Simulation summary

| Crystal | Method | Remark | Refractive index at 1550 nm |
|---|---|---|---|
| amorphous As50Se37Te13 | r2SCAN with HSE06's shift | a learned potential made the glass | 3.312 |